formula & case & method & remark & combined adsorption energy of the two reactant molecules before reaction (negative = exothermic) [eV] \\
\hline
amorphous SiO$_2$ surface with an OH density of 4.1 nm⁻² & etch step (*O)3Si(OH) + HF(g) + NH3(g) → (*O)2SiF(OH) + *OH + NH3(g) (HF breaking the Si-O back bond, with NH3 as the proton's relay), site with one Si atom initially bonded to four O atoms (1.60, 1.63, 1.64, 1.64 Å), 1.45 nm² surface cell & HSE06-D3(BJ)//r2SCAN+rVV10 & not checked against measurements; a proton is already shared or passed in the adsorbed state; one patch of a glass that a learned potential made; one site of one small amorphous model; the surface is metastable, as it has a lower form & -1.76 \\